crystal  symmetry  case  theory  lattice constant a [Å]  lattice constant c [Å]  mean distance from the doped site to its 11 nearest neighbours [Å]  change in volume per atom [%]
In2 Mn1 Ti6  P6̄2m  Hg_In, 1 in 6  r2SCAN  7.665  3.126  2.960  -0.302